Simulation summary

## HfO2(-111) (monoclinic, clean surface), surface Hf atom (bonded to 6 O, and to O of the adsorbate; 1.3 Å below the adsorbate-free surface's top heavy atom) beside intact adsorbed MeOH, at a coverage of 0.76/nm²
HSE06 ΔSCF on r²SCAN+rVV10 geometries results
remark: its lab check passed, but had no case like this; its calibration, in a metal, may not carry over; less sure for a transition metal in a compound
Hf 4f7/2 binding energy (referenced to the vacuum level of the adsorbate-free surface, calibrated to one measured line): 21.64 eV